Simulation summary

[PW91] HfNiSi in F-43m: calculated band gap = 0.8 eV
[LDA] CsTlClI (110) in #99, 3.5 Å thick film: calculated band gap = 2.8 eV
[PBE0] AlGa3P4 in #215: calculated band gap = 2.9 eV
[optB86b-vdW] ZrSe3 in #11, freestanding sheet, 1 monolayer: calculated band gap = 0.3 eV [observed: bulk ZrSe3 (ZrSe3 type, P21/m): optical gap = 1.2 eV (optical absorption)]